LDA run on Li4BaBiSb [P2/m] (remark: doubtful: it includes the strain energy of another functional's geometry) finished: mixing energy relative to Li4BaBi2 and Li4BaSb2 in the R-3m structure = 0.940 meV per atom